Calculated properties

Task: estimate the r2SCAN+rVV10 with HSE06 band edges result for a H_i center in příbramite (copper antimony diselenide) (Pnma) (under the most favorable growth conditions for the defect).
Answer: E_f(q = +1, EF = E_VBM) 1.02 eV and E_f(q = -1, EF = E_VBM) 2.28 eV

Task: estimate the r2SCAN with HSE06 band edges result for a V_Li center in lithium hexatitanate (C2/m) (under the most favorable growth conditions for the defect).
Answer: E_f(q = +2, EF = E_VBM) -0.41 eV and E_f(q = -1, EF = E_VBM) 3.08 eV